Compound & Space group & Method & Average bond length from As to its 8 closest atoms [angstrom] \\
\hline
Pd₃PtAs & C2/m & DFT-r2SCAN & 2.488 \\